{"compound": "LiNi5Sn3", "space_group": "#193", "system": "(10-10) facet", "method": "r²SCAN", "remark": "on the LiNiSn side of (10−10), C next to Ni, O to Li and Sn", "r2SCAN CO2* dissociation barrier [eV]": 0.57, "CO2 dissociated-state energy with the fragments next to each other (r2SCAN meta-GGA) [eV]": -1.17}
{"compound": "SrLaPt6P2", "space_group": "#10", "system": "(112) facet", "method": "r²SCAN", "remark": "on (112), C next to Pt, O to La and Pt", "r2SCAN CO2* dissociation barrier [eV]": 1.13, "r2SCAN CO2(g) dissociative chemisorption barrier [eV]": 0.47, "r2SCAN transition-state energy for CO2 dissociation [eV]": 0.47}